Calculations on Co(CH3C(O)CHC(CH2)O)(acac)2 adsorbed on Si-terminated CoSi2(111) (acac: acetylacetonate) with rev-vdW-DF2 (remark: some starts fell apart, so it may be short-lived) yield a max. C-O bond length (adsorbate) of 1.36 Å.

With rev-vdW-DF2, we obtain for the MoN(CO)2 adsorbate on Mo(110) a max. C-O bond length (adsorbate) of 1.31 Å and a Mo–N bond length in the adsorbate of 2.11 Å.

Calculations on SiHOC(CH3)(CHC(CH3)(O)) adsorbed on Sc/Si-terminated ScSi(010) (axes c < a < b) with rev-vdW-DF2 (remark: the program warned about an electronic state) yield a max. C-O bond length (adsorbate) of 1.44 Å, an O–Si bond length in the adsorbate of 1.79 Å and a Si–H bond length in the adsorbate of 1.58 Å.